DFT results

formula & symmetry & case & method & calculated energy band gap [eV] \\
\hline
CsAgBr2 & R-3m & - & r2SCAN+D4 & 2.7 \\
Mg3S2SeTe3Zn3 & #8 & ε_[010] = -1%, uniaxial & hybrid DFT (HSE06) & 2.4 \\